Calculated properties

Crystal; Space group; System; Method; Remark; Result; experiment
MnZnZr₂; P4/mmm; -; PET-OMat-S (machine-learned potential); -; lowest optical phonon frequency at Γ (imaginary shown as negative) 80.12 cm⁻¹; -
AgCdRbS₂; P2/c; -; r²SCAN; -; "ρ 4.541 g/cm3; average distance from each atom to its closest neighbor 2.626 angstrom; lattice constant a 7.683 angstrom; lattice parameter b 6.040 angstrom; lattice constant c 6.367 angstrom; β (conventional cell) 113.7 °"; -
Ce₂Ir₃PdSi₄; P4̄m2; 5 GPa; GGA-PBEsol; -; "lattice constant a 4.091 angstrom; lattice constant c 9.796 angstrom; ρ 10.90 g/cm3; average distance from each atom to its closest neighbor 2.524 angstrom; shortest Si–neighbor distance in the first coordination shell 2.348 angstrom; distance from Si to its farthest first-shell neighbor 2.429 angstrom"; -
Na₂Se₅; C2/m; -; HSE03; -; "strong optical absorption onset E_onset at 10 μm⁻¹ 1.803 eV; optical reflectance for 589 nm light 38.96 %; n at 589 nm 4.141; extinction coefficient at 589 nm 0.841; n at 193 nm 1.432; extinction coefficient at 193 nm 1.200"; -
AlCsTe₂; Immm; -; GGA-PBEsol; -; directionally averaged hole effective mass (harmonic mean) 0.690 m_e; -
GaN₂NiTi₄; P6̄m2; -1% strain applied along the [11̄00] axis; mTASK; -; electronic DOS in a window of about ±0.2 eV centered on the Fermi energy 0.582 states/eV per atom; -
CoNiB2; Amm2; -; PET-OMat-S (machine-learned potential); without LO-TO splitting; highest Γ-point phonon frequency 724 cm⁻¹; -
NbSbTaZr; I4/mmm; -; r²SCAN; -; "ρ 10.18 g/cm3; average distance from each atom to its closest neighbor 2.962 angstrom; lattice constant a 5.095 angstrom; lattice constant c 12.23 angstrom; ⟨dNN⟩ (Ta site, 10-fold coordination) 2.989 angstrom"; -
CdPtSr₂; R3m; -; GGA-PBEsol; without LO-TO splitting; highest Γ-point phonon frequency 168 cm⁻¹; -
PbSe; Cmcm; -; rev-vdW-DF2; -; E_f -0.53 eV per atom; PbSe (cubic, Fm-3m): formation enthalpy -103 kJ/mol
LaCeNi2Bi2; P-4m2; -; GGA-PBEsol; -; calculated VBM–CBM gap 0.00 eV; -
F₆TlV; R3̄; -; r²SCAN; doubtful; conduction-band effective mass 4.14 m_e; -